Computed values

According to vdW-DF2, Sn2Sr2AsP (Pm) (remark: doubtful) has an energy of mixing from SrSnAs and SrSnP in the Cmcm structure of 7.287 meV/atom.